First-principles data

According to HISS, the (100) face of Ru₂Rh₃Pt₄ in #12 (slab thickness = 10.9 Å) has an average DOS within approximately ±0.2 eV of the Fermi level of 0.764 states/eV per atom.
According to DFT-r2SCAN, FeCo₂Ni₂ in #8 has an average DOS within approximately ±0.4 eV of the Fermi level of 0.942 states/eV per atom, a DOS spin polarization near E_F of -72.23 % and a largest local magnetic moment (spin contribution) of 2.809 μB.
At the DFT-PBEsol level, Pd substituting for Co in CoAu2AgIn in P3m1 (1 in 6) shows a cell parameter a of 4.357 Å, a unit-cell parameter c of 5.521 Å, an average of the 11 shortest interatomic distances from the doping site of 2.821 Å and a change in average atomic volume of 1.157 %.
At the MACE-MPA-0 (machine-learned potential) level, Nb₂Co₃Cu in #40 shows a B_0 of 210 GPa.
At the DFT-PBEsol level, the (100) face of SrCuSeF in #129 (slab thickness = 8.0 Å) shows an electron affinity of 2.54 eV.
According to DFT-HSE06, CsCaSbBr₆ in #149 has a cell parameter a of 7.453 Å and a unit-cell parameter c of 8.096 Å.
According to DFT-PBEsol, the (010) surface of BaNiF4 in Cmc21 (21.6 Å film) has a largest local magnetic moment (spin contribution) of 1.636 μB.
According to r²SCAN+rVV10, the (110) face of TiNb₂Cu in #99 (slab thickness = 6.9 Å) has a surface energy per unit area of 2.35 J m⁻².
According to DFT-PBEsol, Ir2Ni10CuAu3 in Pmmm has an average volume per atom of 12.2 Å3/atom.
At the PBEsol+DMFT level, a sheet of Nb₂Te in #129 (1L) shows a largest screened d-shell local moment in the paramagnetic phase of 0.176 μB, a largest equal-time local magnetic moment of any d shell of 1.757 μB and an effective mass enhancement of 1.115.
According to PBEsol+D3, neutral selenium on the sulfur site (site 2 of 3) in Zn₂SSe in #1 (36-atom cell, μ_i = μ_i(pure element)) (remark: doubtful: it includes the strain energy of another functional's geometry) has an energy of formation of 0.49 eV.
According to DFT-r2SCAN, a neutral Na-on-K antisite in KNaTa2O6 in Amm2 (40-atom cell) has a mean outward displacement of first-shell atoms from the defect site of -0.019 Å and a maximum displacement of a host atom from its unrelaxed position of 0.121 Å.